First-principles data

- zinc-blende GeSi (space group F-43m, no. 216), indium dopant on a germanium site: HSE06 (remark: this charge state isn't settled) shortest In–Si bond length, q = +1 2.48 Å, distance of the In atom from the lattice site, charge +1 0.05 Å